DFT results

YbBPO5 (P3221)
functional: r²SCAN
nearest neighbours (B–O): 1.43 Å
nearest neighbours (P–O): 1.50 Å
nearest neighbours (Yb–O): 2.36 Å

Ag1 F7 Na3 (Cm, no. 8)
functional: r²SCAN
nearest neighbours (Ag–F): 1.93 Å
nearest neighbours (Na–F): 2.12 Å

Cr1 Pd6 Pt1 (P4/mmm, no. 123)
functional: r²SCAN
nearest neighbours (Pd–Pd): 2.71 Å
nearest neighbours (Cr–Pd): 2.74 Å
nearest neighbours (Pd–Pt): 2.74 Å

La2AsS (R-3m)
functional: r2SCAN+rVV10
nearest neighbours (La–S): 3.00 Å
nearest neighbours (La–As): 3.02 Å

Co1 In1 La3 (P1, no. 1)
functional: r²SCAN
nearest neighbours (La–Co): 2.23 Å
nearest neighbours (Co–In): 2.62 Å

Co3 P2 Pr1 (Pmmn, no. 59)
functional: r²SCAN
nearest neighbours (Co–P): 2.15 Å
nearest neighbours (Pr–P): 2.88 Å

Ag1 Cl6 K1 Sc1 (C2, no. 5)
functional: r2SCAN+rVV10
nearest neighbours (Sc–Cl): 2.41 Å
nearest neighbours (Ag–Cl): 2.46 Å
nearest neighbours (K–Cl): 3.08 Å

CuCr2PuO8 (Cmmm)
functional: r2SCAN+U
nearest neighbours (Cr–O): 1.87 Å
nearest neighbours (Cu–O): 1.97 Å
nearest neighbours (Pu–O): 2.05 Å

As1 Br1 Cl6 Cu1 (P1, no. 1)
functional: r2SCAN+U+rVV10
nearest neighbours (As–Cl): 2.17 Å
nearest neighbours (Cu–Cl): 2.24 Å
nearest neighbours (Br–Cl): 2.35 Å

hexagonal Sc3In (P63/mmc, no. 194)
functional: r²SCAN
nearest neighbours (Sc–Sc): 3.15 Å
nearest neighbours (Sc–In): 3.18 Å

Ag4 In1 La5 (P4/mmm, no. 123)
functional: r²SCAN
nearest neighbours (La–Ag): 3.29 Å
nearest neighbours (La–In): 3.41 Å

K2Ni(CO3)2·4H2O (P21/c, no. 14)
functional: r2SCAN+U+rVV10
nearest neighbours (H–O): 0.98 Å
nearest neighbours (C–O): 1.28 Å
nearest neighbours (Ni–O): 2.05 Å
nearest neighbours (K–O): 2.67 Å

Au1 Ba2 Rh1 Sr6 (Fm-3m, no. 225)
functional: r²SCAN
nearest neighbours (Sr–Rh): 2.99 Å
nearest neighbours (Sr–Au): 3.17 Å
nearest neighbours (Ba–Sr): 4.35 Å

Zr6Co7Al16 (Fm-3m)
functional: r²SCAN
nearest neighbours (Co–Al): 2.45 Å
nearest neighbours (Zr–Al): 2.86 Å

Li3La3InSi2 (P-62m)
functional: r²SCAN
nearest neighbours (Li–In): 2.93 Å
nearest neighbours (Li–Si): 2.93 Å
nearest neighbours (La–Si): 3.16 Å

Al3 Hf2 Ta2 (P6/mmm, no. 191)
functional: r²SCAN
nearest neighbours (Ta–Ta): 2.51 Å
nearest neighbours (Al–Al): 2.60 Å
nearest neighbours (Hf–Hf): 3.00 Å

Al3 Cu1 La2 (P63/mmc, no. 194)
functional: r²SCAN
nearest neighbours (Cu–Al): 2.73 Å
nearest neighbours (La–La): 3.05 Å

N2 O1 Zr2 (P1, no. 1)
functional: r²SCAN
nearest neighbours (Zr–N): 2.08 Å
nearest neighbours (Zr–O): 2.11 Å

Eu2 Li6 P5 (I4/mmm, no. 139)
functional: r²SCAN
nearest neighbours (P–P): 2.22 Å
nearest neighbours (Li–P): 2.44 Å
nearest neighbours (Eu–P): 3.06 Å

CsKPbO3 (C2/c)
functional: r²SCAN
nearest neighbours (Pb–O): 2.04 Å
nearest neighbours (K–O): 2.57 Å
nearest neighbours (Cs–O): 3.10 Å

Ge3 Lu5 O1 (I4/mcm, no. 140)
functional: r²SCAN
nearest neighbours (Lu–O): 2.15 Å
nearest neighbours (Lu–Ge): 2.85 Å

Co1 La4 O8 (C2/c, no. 15)
functional: r2SCAN+U
nearest neighbours (Co–O): 1.82 Å
nearest neighbours (La–O): 2.28 Å

B2 Na3 O6 Y1 (P21/c, no. 14)
functional: r²SCAN
nearest neighbours (B–O): 1.37 Å
nearest neighbours (Y–O): 2.24 Å
nearest neighbours (Na–O): 2.27 Å

Na4CdU3N8 (R-3m)
functional: r²SCAN
nearest neighbours (U–N): 2.17 Å
nearest neighbours (Cd–N): 2.45 Å
nearest neighbours (Na–N): 2.49 Å

Er1 Ge1 Mn1 (Pnma, no. 62)
functional: r²SCAN
nearest neighbours (Mn–Ge): 2.60 Å
nearest neighbours (Er–Ge): 2.95 Å

Co1 Pd3 (I4/mmm, no. 139)
functional: r²SCAN
nearest neighbours (Co–Pd): 2.71 Å
nearest neighbours (Pd–Pd): 2.71 Å

Cd1 F4 Rb1 Tl1 (I4mm, no. 107)
functional: r²SCAN
nearest neighbours (Cd–F): 2.20 Å
nearest neighbours (Tl–F): 2.60 Å
nearest neighbours (Rb–F): 2.69 Å

Hf3Co2 (C2/m)
functional: r²SCAN
nearest neighbours (Hf–Co): 2.52 Å

Lu1 Ni7 O12 (Im-3, no. 204)
functional: r2SCAN+U
nearest neighbours (Ni–O): 1.87 Å
nearest neighbours (Lu–O): 2.52 Å

Bi1 La3 N1 (Pm-3m, no. 221)
functional: r2SCAN+rVV10
nearest neighbours (La–N): 2.55 Å
nearest neighbours (La–Bi): 3.60 Å

Ni1 S8 Ti4 (R-3m, no. 166)
functional: r²SCAN
nearest neighbours (Ti–S): 2.42 Å
nearest neighbours (Ni–S): 2.47 Å

B24 Sr3 Y1 (Pmmm, no. 47)
functional: r²SCAN
nearest neighbours (B–B): 1.66 Å
nearest neighbours (Y–B): 3.02 Å
nearest neighbours (Sr–B): 3.05 Å